## the reaction Ru(dmbd)(CO)3* → Ru(dmbd)(CO)2* + CO* on Ru(0001) precovered with 0.6 dmbd per nm², 1.59 nm² cell, dmbd: 2,3-dimethylbutadiene
optB88-vdW//rev-vdW-DF2 results
remark: the same calculation in rev-vdW-DF2 missed its lab check on clean surfaces' barriers; a ligand is bound by another atom than usual
activation barrier from the adsorbed reactant: 0.29 eV

## the reaction HCO* → CO* + H* on Mo(111)
optB88-vdW//rev-vdW-DF2 results
remark: the same calculation in rev-vdW-DF2 missed its lab check
activation barrier from the adsorbed reactant: 0.15 eV